First-principles data

With rev-vdW-DF2, we obtain for the reaction Al(hfac)I* → Al(hfac)* + I* on Al/Cu-terminated η2-CuAl(001) (axes b < c < a) (hfac: hexafluoroacetylacetonate) a length of the breaking Al-I bond in the transition state of 3.17 Å, a rigid-slab imaginary frequency at the first-order saddle point, given as a positive number of 22 cm-1, a Q_ads^TS (Bader, net) of -1.92 e and a ZPE correction to E_a,fwd of -0.02 eV.
With RPBE, we obtain for a substitutional Rh atom (Rh_{Ti}) in hcp Ti (remark: the same calculation in PBEsol missed its lab check) an Ω_rel of -5.6 Å³, a slope of the defect formation energy versus biaxial strain in the (001) plane (tensile positive) of 35 meV/% and a ∂E_form/∂ε for [100] uniaxial loading with free lateral relaxation, tensile strain positive of 11 meV/%.
Calculations on the etch step (*Si)3Si(OCH3) + HCl(g) → (*Si)2SiCl(OCH3) + *SiH (HCl breaking the Si-Si back bond) on Si(111), with one H on each top Si atom (1.15 nm² cell) with rev-vdW-DF2//r²SCAN+rVV10 (remark: not checked against measurements) yield a reactant adsorption energy (negative if bound) of -0.35 eV and a product energy minus the sum of the isolated reactant energies of -0.12 eV.
With r²SCAN-D4/SMD//B3LYP-D4, we obtain for the reaction of H3O⁺(aq) with the SiO2 model cluster SiF3-OSi(OH)3 that hydrolyzes the Si–O bond (associative path, 1 extra explicit water, 1 M etchant) (remark: this method missed its lab check; with so few waters the separated reactants lie too high, so the etchant seems too reactive) a relative Gibbs energy of the pre-reactive complex (25 °C, separated reactants as zero) of 27.5 kJ/mol, a Gibbs free energy of the first transition state (Si-O bond formation) relative to the separated reactants at 25 °C of 60.9 kJ/mol, a Gibbs energy change from the separated reactants to the first intermediate (adduct) at 25 °C of 58.6 kJ/mol, a TS2 free energy vs. free reactants (2 H transfers, 25 °C) of 101.5 kJ/mol, a Gibbs energy ΔG of the 2nd intermediate (addition complex) relative to the infinitely separated reactants at 25 °C of 76.6 kJ/mol and a free energy of the third transition state (Si-O bond breaking) with respect to the isolated reactants at 25 °C of 77.2 kJ/mol.
With rev-vdW-DF2, we obtain for the surface reaction SiI3OCH(CH3)2* → CH3CH(CH3)O* + SiI3* on C54 TiSi2(131) (Si/Ti termination, a < b < c setting) (remark: this method missed its lab check; an adsorbate has partly split; it probably has a faster way to split) a barrier height from the adsorbed reactant to the transition state of 0.48 eV.
With a collision-limit estimate on PBE0-D3(BJ), we obtain for the gas-phase reaction [Ca(OMe)2]2 → 2 Ca(OMe)2 (remark: not checked against measurements) an upper-bound log10 k(p→∞) at 200 °C, with k in s⁻¹ of -6.9, an upper-bound log10 k(p→∞) at 300 °C, with k in s⁻¹ of -2.4 and an upper-bound log10 k(p→∞) at 400 °C, with k in s⁻¹ of 0.7.
With DFT-r2SCAN, we obtain for Y:HfO2 in the antipolar Pbca phase, 6.25 cation% Y, with compensating V_O on 1.56% of O sites (+2% biaxial strain relative to the polar phase's (001) plane, lowest-energy orientation for this phase, one Hf30Y2O63 SQS cell) (remark: not checked against measurements) a minimum pseudocubic lattice parameter of 4.965 Å, a b_pc (a_pc ≤ b_pc ≤ c_pc) of 5.147 Å and a longest edge of the pseudocubic cell of 5.366 Å.
Calculations on near-interface Ga_Si in an a-SiO2/a-InGaZnO4 stack (1.9 Å into the amorphous SiO2 from interface 1, at a site bonded to 4 O, Fermi level at the VBM of amorphous InGaZnO4, against α-Ga and Si) with DFT-r2SCAN (remark: one site in one model; not checked against measurements) yield a formation energy, charge state 0 of 5.49 eV and a formation energy, charge state -1 of 6.17 eV.
Calculations on diffusion of the interstitial H along the Σ3 (112)[1-10] symmetric tilt grain boundary in L12 Al3Sc with RPBE (remark: not checked against measurements) yield a ΔE_m ([1-10]) of 0.51 eV, a ΔE_m ([11-1]) of 0.63 eV, a migration barrier along the easiest direction, referenced to bulk of 0.36 eV and a migration barrier in the easiest direction minus the bulk's, plus the segregation energy of -0.32 eV.
With DFT-HSE06, we obtain for interstitial H near the interface of SiO2 on the polar faces of 4H-SiC (model 3) (5.0 Å into the amorphous SiO2 from interface 1, the Si face, (0001), of 4H-SiC against SiO2, bonded to 1 O at charge +1, bonded to 1 Si at charge -1) (remark: one site in one model; a metastable level; this method missed its lab check) a (0/-1) charge transition level above the VBM of amorphous SiO2 of 4.15 eV and a (0/-1) charge transition level below the CBM of amorphous SiO2 of 3.32 eV.
Calculations on a H interstitial (H_{i}) in 2H-MoS2 (total magnetic moment 1 μB for q = 0 and 0 μB for q = -1) with DFT-HSE06 yield an ε(0/-1) − E_v of 1.15 eV and an E_c − ε(0/-1) of 0.18 eV.
Calculations on MoF6 on clean Al(111) (adsorbed as the whole molecule, 0.91 per square nanometre) with r²SCAN+rVV10 (remark: at best metastable, as a reacted form is lower in r2SCAN+rVV10) yield a minimum F-Al distance between adsorbate F and surface Al of 1.78 Å and a largest-magnitude change in Mo-F bond length on adsorption (signed) of 0.317 Å.
With DFT-HSE06, we obtain for Nb on Hf's site next to Y on Hf's site in monoclinic HfO2 (P21/c) (charge -1, spin 1/2, about C1 symmetry, nucleus: Hf with 7 O at 2.01 to 2.28 Å, 3.4 Å from the atom with the most spin) (remark: hardly checked against measurements for such a metal; the isotropic part lacks core polarization) a ¹⁷⁷Hf principal hyperfine coupling constant (smallest in magnitude) of 4.99 MHz, an intermediate-magnitude principal value of the ¹⁷⁷Hf hyperfine tensor of 5.69 MHz and a principal component of A(¹⁷⁷Hf) with the largest absolute value of 6.84 MHz.
With r²SCAN molecular dynamics, we obtain for one impact of a neutral 25 eV Ar atom on hydroxylated α-Al2O3(0001) with 15.3 bridging OH per nm² (normal impact, aimed 0.1 Å from the top Al atom, perpendicular distances of the path 1.63 Å to H 0.8 Å above the top and 1.67 Å to H 0.8 Å above the top, slab temperature 0 K, depth zero at the host's highest atom, positive into the slab, negative above) (remark: the total energy wasn't well conserved; one trajectory, not a mean) a kinetic energy carried by the projectile 67.5 fs into the trajectory of 0.87 eV, a kinetic energy carried by the projectile 88.5 fs into the trajectory of 3.16 eV, a kinetic energy carried by the projectile 103.5 fs into the trajectory of 4.78 eV, a kinetic energy carried by the projectile 117 fs into the trajectory of 5.25 eV, a kinetic energy carried by the projectile 129 fs into the trajectory of 5.30 eV and a kinetic energy carried by the projectile 141 fs into the trajectory of 5.30 eV.
Calculations on the band of the antisymmetric C-H stretch of CH2 bonded to two C (one mode per cell) at the reacting site before the step O-Ru(EtCp)* + N2H4 → O-Ru(NHNH2)* + EtCpH (earlier: Ru(EtCp)(dmpd) binds at O-H and loses dmpd as Hdmpd; dmpd = 2,4-dimethylpentadienyl) on α-cristobalite SiO2(101) with 4.9 single silanols per nm² (1.6 nm² cell) with DFT-PBEsol (remark: such values missed their lab check in r2SCAN+rVV10; another conformer than in r2SCAN+rVV10) yield a harmonic vibrational wavenumber ν̃ of 2963 cm-1.
Calculations on a shorted capacitor of polar (Pca21) Hf0.5Zr0.5O2 (001) between V-ended VN(111) electrodes (8 cation planes thick, ordered alloy, rock-salt VN strained to fit the film, abrupt single-domain model, polarization counted from cubic fluorite, polarized from bottom to top, with one O moved from the film's outermost layer into the electrode at the top interface, one per 79 Å², neutral cell) with r²SCAN+rVV10 (remark: this method missed its lab check; an electrode reconstructed; the vacancy moved or changed its form; the defect may be spread over several sites; includes a change in the film far from the defect) yield an energy to remove that O from the film and insert it into the electrode of 1.31 eV.